DFT-r2SCAN run on non-crystalline InGaZnO4, In atom (bonded to 5 O; 3.18 Å from the defect) at interstitial H (charge +1; as a hydroxyl; nearest metals Ga at 2.5 Å, Zn at 2.6 Å, Zn at 2.7 Å, In at 2.7 Å and Zn at 3.1 Å) (remark: such values missed their lab check, which had only other elements; a learned potential made the glass; the sign means little, as η is near 1) finished: quadrupole coupling C_Q of ¹¹⁵In = 257 MHz, field-gradient asymmetry η = 1